Simulation summary

At the PBE level, a (11-20) slab of AlCu (~8 Å slab cut parallel to {110} of the cubic parent structure, with Rh occupying the outermost Cu sites) shows a vacuum work function of 4.51 eV.